compound  symmetry  system  functional  remark  top zone-centre optical mode [cm⁻¹]
rhombohedral Ga4CdP4Se  R3m  with the lattice vectors of CdGa4As4Se  DFT-PBEsol  without LO-TO splitting  333
K2HfTaO6  Fm-3m  -  SevenNet-l3i5 (machine-learned potential)  without LO-TO splitting  848
GaAl2P2Sb  I-4m2  +1% biaxial strain in the (001) plane  DFT-PBEsol  without LO-TO splitting  405
BeCd2O3  Imm2  -0.8% biaxial strain in the (001) plane  hybrid DFT (HSE06)  without LO-TO splitting  770